Computed values

Calculations on tetragonal barium zinc nitride BaZn₂N₂ [I4₁/amd] with r²SCAN yield a theoretical density of 5.37 g/cm3 and an E_coh per atom of 3.29 eV atom⁻¹.

Calculations on Sr3In4Ga2As6 [P63mc] with r2SCAN with the gap of HSE06, with independent particles yield an optical constant k of the film at 365 nm of 2.50 and a thin-film refractive index (n) at λ = 365 nm of 4.02.

Calculations on orthorhombic intermetallic Co₇Ni₈Ga [Pmm2] with r²SCAN yield an E_f of -0.1 eV atom⁻¹.

With r²SCAN, we obtain for KDyF4 [P4/mmm] a lattice thermal conductivity along the a axis at 300 K from the Boltzmann transport equation with r2SCAN of 6.49 W/m·K, a BTE-calculated b-direction phonon thermal conductivity κph at 300 K in r2SCAN of 6.49 W/m·K, a κL,c(300 K) from DFT (r2SCAN) + phonon BTE of 2.92 W/m·K, a phonon mean free path at which the normalized cumulative κL reaches 0.5 (BTE with r2SCAN, T = 300 K) of 15.5 nm, a Tr(κL)/3 of the isotopically pure material at 300 K (BTE, r2SCAN functional) of 5.31 W/m·K and a 4ph scattering rate Γ_4ph normalised by the total rate for heat-carrying modes at 300 K (BTE with r2SCAN force constants) of 7.0 %.

Calculations on orthorhombic BeCN₂ [Cmc2₁] with r²SCAN yield a bulk modulus B0 of 201 GPa.

With Boltzmann equation in r2SCAN, with Be's mass set to 24.3, we obtain for orthorhombic BeGa₂GeN₄ [Pmn2₁] (temperature: 300, mass of: Be, mass: 24.3) a coherence fraction κC/(κP + κC) at 300 K from r2SCAN BTE calculations with one element's mass modified of 0.22 %, a 4-phonon to total scattering rate ratio τ_4ph⁻¹/τ_tot⁻¹ for heat-carrying modes with one element's mass rescaled (phonon BTE, r2SCAN, 300 K) of 2.2 %, a phonon mean free path at 50% cumulative lattice thermal conductivity at 300 K (BTE, r2SCAN, one element's mass changed) of 426.3 nm, a r2SCAN phonon thermal conductivity in the a direction at 300 K from Boltzmann transport theory with one element's mass artificially altered of 64.30 W/m·K, a κl,b (300 K, BTE, r2SCAN, mass substitution on one element) of 72.64 W/m·K and a lattice thermal conductivity along the c axis at 300 K (BTE, r2SCAN, one element's mass modified) of 76.29 W/m·K.

Calculations on tetragonal AgBTe₂ [I4̄2d] with HSE06+D3 yield an E_f of 0.1 eV atom⁻¹.

Calculations on Hg8Mo3O13 [P2/c] with HSE06 yield a calculated minimum direct energy gap of 2.29 eV and a calculated SOC-corrected band gap of 2.10 eV.

With HSE06, we obtain for rhombohedral magnesium tin tungsten oxide MgSn₂WO₆ [R3] a valence band complexity factor Nv*K* from HSE06 of 1.0, a mh* in the lightest direction (HSE06) of 0.47 m_0, a HSE06-calculated hole mass mh along the highest-mass direction of 0.49 m_0, a smallest HSE06-calculated vertical energy distance from the hole band to the next band near the VB edge of 2.53 eV, an assured valence-band Fermi surface complexity factor Nv*K* from HSE06 of 1.0 and an assured valence-band density of states effective mass at the HSE06 level of 0.48 m_0.

Calculations on cubic Ru₂SiO₄ [Fd3̄m] with HSE06, on the structure from r2SCANh yield a high-frequency dielectric constant (HSE06) of 5.23.

With r²SCAN, we obtain for cubic barium titanium tantalum oxide Ba₂TiTaO₆ [Fm3̄m] a degree of current spin polarization (negative when minority-spin dominated) of 0.00 %, a smallest unscreened plasma frequency for any polarisation direction of 2.70 eV, a plasma frequency maximized over polarization directions of 2.70 eV, a ρλ product of 27.0 10⁻¹⁶ Ω m², a ρλ along the best axis of 27.0 10⁻¹⁶ Ω m² and a (ρλ)_max (worst axis) of 27.0 10⁻¹⁶ Ω m².

Calculations on hexagonal Mg₁₃GeO₁₂ [P6₃/mmc] with r²SCAN yield an optical transmission window width above the lowest-energy plasmon of 0.10 eV, an energy width of the hyperbolic regime of 1.34 eV, a chroma C* of 36, a L* colour parameter of 54, a colour coordinate a* of -4 and a yellowness (b*) of 36.

With r²SCAN, we obtain for monoclinic sodium lithium silicide NaLiSi₂ [C2/c] a calculated band gap of 1.1 eV.

Calculations on Ti2VC3 [Immm] with r²SCAN yield a rigidity modulus of 210 GPa and a Young's modulus E of 505 GPa.

With r2SCAN+rVV10, we obtain for PrNdTe2 [R3m] (remark: 4f moments left out) a total magnetic moment per atom of 0.0 μ_B/atom.

With r²SCAN, we obtain for the (112) tetragonal Mg₂SeS surface [I4̄2d] a specific surface energy of 0.7 J m⁻².

With r²SCAN, we obtain for YScTe2 [Pmma] a degree of current spin polarization (negative when minority-spin dominated) of 0.00 %, a smallest unscreened plasma frequency for any polarisation direction of 2.52 eV, a plasma frequency maximized over polarization directions of 3.53 eV, a ρλ product of 22.5 10⁻¹⁶ Ω m², a ρλ along the best axis of 15.0 10⁻¹⁶ Ω m² and a (ρλ)_max (worst axis) of 31.9 10⁻¹⁶ Ω m².

Calculations on orthorhombic intermetallic HfNb₅AlSn [Pmm2] with r²SCAN yield a total magnetic moment per atom of 0.0 μ_B/atom.

Calculations on orthorhombic ZnInVO₄F₂ [Pna2₁] with r²SCAN yield an E_f of -2.4 eV atom⁻¹.

With r2SCAN+rVV10, we obtain for rhombohedral potassium barium osmium oxide K₂BaOs₄O₁₂ [R3̄] a largest local moment of 1.15 μ_B, a saturation magnetization of 0.00 T and an energy of the lowest non-ferromagnetic order relative to the ferromagnetic state of -242 meV per magnetic atom.

With Boltzmann equation in the hybrid HSE06, we obtain for monoclinic CsCuPTeSe₂ [P2₁/c] a HSE06 BTE fraction of phonon thermal conductivity arising from intermode tunneling at 300 K of 33.00 %, a lattice thermal conductivity anisotropy ratio κ_max/κ_min at 300 K (BTE, HSE06) of 3.19, a smallest principal value of the HSE06 BTE lattice thermal conductivity tensor at 300 K of 0.17 W/m·K, an average phonon linewidth-to-frequency ratio at 300 K from the Boltzmann transport equation with HSE06 of 4.50 % and a κl,avg (HSE06, T = 300 K) of 0.31 W/m·K.

With r²SCAN, we obtain for hexagonal BN [P6₃/mmc] a theoretical density of 2.19 g/cm3, an energy relative to competing phases of -1219 meV per atom and an E_coh per atom of 6.87 eV atom⁻¹. In experiments on it, the density is 2.3 g/cm³ (hexagonal) and the cohesive energy is 6.6 eV per atom (hexagonal).

Calculations on orthorhombic calcium rhenium nitride CaRe₂N₄ [Pnnm] with r²SCAN yield an E_f of -0.6 eV atom⁻¹.

With r²SCAN, we obtain for triclinic AlSiAsO₅ [P1̄] a calculated minimum direct energy gap of 4.20 eV.